| compound | space group | functional | real part of the dielectric constant at a wavelength of 633 nm | imaginary permittivity ε″ at 633 nm |
|---|---|---|---|---|
| TiCu8Zn2 | No. 12 | r2SCAN | -9.2 | 33 |
| SrRhC2 | No. 76 | r2SCAN | 5.1 | 7.8 |
| BaPtCd2 | Cmcm | r2SCAN | -3.0 | 18 |
| Ba2MgAg3 | No. 69 | r2SCAN | -9.3 | 10 |
| Ti2TaAg | P4/mmm | r2SCAN | -8.5 | 22 |
| Au5GaAl | Imma | r2SCAN | -21 | 13 |
| Ca2LaIn9 | No. 123 | r2SCAN | -24 | 18 |
| LaMgAgGa | No. 216 | r2SCAN | -8.6 | 22 |
| Sc8C3ON3 | R-3m | r2SCAN | 3.9 | 7.2 |
| Ti3MoZn | No. 63 | r2SCAN | -3.5 | 29 |
| Hf4GaSb | No. 124 | r2SCAN | 5.5 | 17 |
| HfZrAg4 | No. 123 | r2SCAN | 1.2 | 24 |